DFT results

Q: What does optB88-vdW//rev-vdW-DF2 give for the dissociation of adsorbed SiH2CH2CHCH2 into adsorbed CH2CHCH2 and SiH2 on Ni/Si-terminated NiSi(010) (lattice parameters b < a < c) (remark: the same calculation in rev-vdW-DF2 missed its lab check)?
A: The forward barrier Ea,fwd, referenced to the adsorbed reactant is 0.99 eV.